Computed values

HSE06 on r2SCAN geometries predicts that an O atom (bonded to 1 In, 1 Ga and 1 Zn; 3.40 Å from the defect) at an O vacancy holding one H (charge -1; as H on metal; the missing O was bonded to 1 In, 1 Ga and 1 Zn; nearest metals In at 2.2 Å, In at 2.6 Å, Ga at 3.3 Å, Zn at 3.6 Å and Ga at 3.8 Å) in amorphous multicomponent oxide with In, Ga and Zn cations in a mole ratio of 2:1:1 (remark: such values missed their lab check; a learned potential made the glass; it may ionize in a larger cell; metals trap two of the electrons, and in HSE06 such forms are almost never as stable as charge +1; includes a lasting rearrangement of the glass) has an electric quadrupole coupling constant C_Q of the O-17 nucleus of 4.08 MHz.
LAK on r2SCAN geometries predicts that an O atom (bonded to 1 In and 2 Ga; 2.97 Å from the defect) at an O vacancy holding one H (charge +1; as H on metal; the missing O was bonded to 2 Ga and 2 Zn; nearest metals Ga at 1.8 Å, Ga at 1.9 Å, Zn at 2.6 Å, Zn at 3.3 Å and Zn at 3.6 Å) in underdense amorphous InGaZnO<sub>4</sub> of density 5.24 g/cm³ (remark: such values missed their lab check; a learned potential made the glass) has an electric quadrupole coupling constant C_Q of the O-17 nucleus of 4.69 MHz.
LAK on r2SCAN geometries gives an O atom (bonded to 3 In and 1 Ga; 3.35 Å from the defect) at an O vacancy holding two H (charge +2; as one H on metal and a hydroxyl; the missing O was bonded to 3 In and 1 Zn; nearest metals In at 1.9 Å, In at 2.3 Å, Zn at 2.6 Å, In at 2.8 Å and In at 3.4 Å) in amorphous In-Ga-Zn oxide (In:Ga:Zn = 10:1:1) (remark: such values missed their lab check; a learned potential made the glass) an electric quadrupole coupling constant C_Q of the O-17 nucleus of 2.06 MHz.
HSE06 on r2SCAN geometries gives an O atom (bonded to 1 In and 3 Zn at 1.91 to 2.14 Å) in amorphous multicomponent oxide with In, Ga and Zn cations in a mole ratio of 1:1:4 (quenched sample no. 4, free of defects) (remark: such values missed their lab check; a learned potential made the glass) an electric quadrupole coupling constant C_Q of the O-17 nucleus of -3.73 MHz.
DFT-r2SCAN gives an O atom (bonded to 3 In and 1 Zn; 3.20 Å from the defect) at an O vacancy holding one H (charge +1; as H on metal; the missing O was bonded to 4 In; nearest metals In at 2.0 Å, In at 2.2 Å, In at 2.8 Å, In at 3.0 Å and In at 3.6 Å) in amorphous oxide of In and Zn in the atomic ratio 5:1 (remark: such values missed their lab check; a learned potential made the glass; the sign means little, as η is near 1) an electric quadrupole coupling constant C_Q of the O-17 nucleus of -2.71 MHz and an EFG asymmetry parameter η of 0.90.
DFT-r2SCAN gives an O atom (bonded to 1 In, 1 Ga and 1 Zn; to 1 In, 1 Ga and 2 Zn without the defect; 3.20 Å from the defect) at an O vacancy holding one H (charge -1; as H on metal; the missing O was bonded to 1 In, 1 Ga and 2 Zn; nearest metals Zn at 1.6 Å, In at 2.0 Å, In at 2.2 Å, Zn at 2.3 Å and Ga at 3.0 Å) in amorphous multicomponent oxide with In, Ga and Zn cations in a mole ratio of 4:2:3 (remark: such values missed their lab check; a learned potential made the glass; it may ionize in a larger cell; metals trap two of the electrons, and in HSE06 such forms are almost never as stable as charge +1) an electric quadrupole coupling constant C_Q of the O-17 nucleus of 3.29 MHz and an EFG asymmetry parameter η of 0.57.
LAK on r2SCAN geometries gives an O atom (bonded to 2 Ga and 1 Zn; 3.17 Å from the defect) at interstitial H (charge +1; as a hydroxyl; nearest metals In at 2.5 Å, Ga at 2.5 Å, In at 2.6 Å, Ga at 3.0 Å and Ga at 3.0 Å) in amorphous multicomponent oxide with In, Ga and Zn cations in a mole ratio of 1:2:1 (remark: such values missed their lab check; a learned potential made the glass; includes a lasting rearrangement of the glass) an electric quadrupole coupling constant C_Q of the O-17 nucleus of 5.89 MHz.
r2SCAN with semicore states gives an O atom (bonded to 2 Ga and 1 Zn at 1.88 to 1.98 Å) in amorphous multicomponent oxide with In, Ga and Zn cations in a mole ratio of 1:3:2 (quenched sample no. 3, free of defects) (remark: such values missed their lab check; a learned potential made the glass) an electric quadrupole coupling constant C_Q of the O-17 nucleus of 3.83 MHz.
LAK on r2SCAN geometries gives an O atom (bonded to 3 Ga at 1.84 to 1.90 Å) in amorphous Ga<sub>2</sub>O<sub>3</sub> (quenched sample no. 2, free of defects) (remark: such values missed their lab check; a learned potential made the glass) an electric quadrupole coupling constant C_Q of the O-17 nucleus of 3.93 MHz.
DFT-r2SCAN gives an O atom (bonded to 2 In, 1 Ga and 1 Zn at 1.89 to 2.48 Å) in amorphous In-Ga-Zn oxide (In:Ga:Zn = 5:1:6) (defect-free, quenched sample 4) (remark: such values missed their lab check; a learned potential made the glass) an electric quadrupole coupling constant C_Q of the O-17 nucleus of -2.79 MHz and an EFG asymmetry parameter η of 0.78.
DFT-r2SCAN predicts that an O atom (bonded to 3 In and 1 Zn; 3.05 Å from the defect) at interstitial H (charge -1; as a hydroxyl; nearest metals Zn at 2.3 Å, Zn at 2.4 Å, Zn at 2.5 Å, In at 2.5 Å and Zn at 2.7 Å) in amorphous multicomponent oxide with In, Ga and Zn cations in a mole ratio of 2:1:3 (remark: such values missed their lab check; a learned potential made the glass; it may ionize in a larger cell; metals trap two of the electrons, and in HSE06 such forms are almost never as stable as charge +1; includes a lasting rearrangement of the glass) has an electric quadrupole coupling constant C_Q of the O-17 nucleus of 2.00 MHz and an EFG asymmetry parameter η of 0.54.
DFT-r2SCAN gives an O atom (bonded to 3 In and 1 Zn; 2.98 Å from the defect) at an O vacancy holding one H (charge +1; as H on metal; the missing O was bonded to 1 In and 3 Zn; nearest metals Zn at 1.9 Å, Zn at 2.0 Å, In at 2.4 Å, Zn at 2.8 Å and Zn at 3.1 Å) in amorphous oxide of In and Zn in the atomic ratio 1:5 (remark: such values missed their lab check; a learned potential made the glass) an electric quadrupole coupling constant C_Q of the O-17 nucleus of 3.07 MHz and an EFG asymmetry parameter η of 0.75.
r2SCAN with semicore states predicts that an O atom (bonded to 1 In and 2 Ga at 1.82 to 2.24 Å) in amorphous multicomponent oxide with In, Ga and Zn cations in a mole ratio of 2:2:1 (quenched sample no. 2, free of defects) (remark: such values missed their lab check; a learned potential made the glass) has an electric quadrupole coupling constant C_Q of the O-17 nucleus of 4.52 MHz.
LAK on r2SCAN geometries predicts that an O atom (bonded to 4 Ga; 3.69 Å from the defect) at an O vacancy (charge +2; the missing O was bonded to 3 Ga; nearest metals Ga at 2.0 Å, Ga at 2.2 Å, Ga at 2.4 Å, Zn at 3.1 Å and Ga at 3.1 Å) in amorphous oxide of Ga and Zn in the atomic ratio 2:1 (remark: such values missed their lab check; a learned potential made the glass) has an electric quadrupole coupling constant C_Q of the O-17 nucleus of 2.91 MHz.
LAK on r2SCAN geometries gives an O atom (neighbours In at 2.09 Å (which has 5 O), In at 2.12 Å (5 O), In at 2.12 Å (5 O); 2.35 Å from the defect) at an O vacancy (charge 0; the missing O was bonded to 3 In and 1 Ga; nearest metals In at 1.7 Å, Ga at 1.7 Å, In at 2.6 Å, In at 2.8 Å and In at 3.5 Å) in amorphous multicomponent oxide with In, Ga and Zn cations in a mole ratio of 3:1:1 (remark: such values missed their lab check; a learned potential made the glass) an electric quadrupole coupling constant C_Q of the O-17 nucleus of 4.37 MHz and an EFG asymmetry parameter η of 0.58.
HSE06 on r2SCAN geometries predicts that an O atom (bonded to 1 In and 2 Ga; 3.99 Å from the defect) at an O vacancy (charge 0; the missing O was bonded to 3 In; nearest metals In at 1.8 Å, In at 2.0 Å, In at 2.0 Å, Ga at 3.2 Å and In at 3.6 Å) in amorphous oxide of In and Ga in the atomic ratio 1:1 (remark: such values missed their lab check; a learned potential made the glass) has an electric quadrupole coupling constant C_Q of the O-17 nucleus of 6.33 MHz.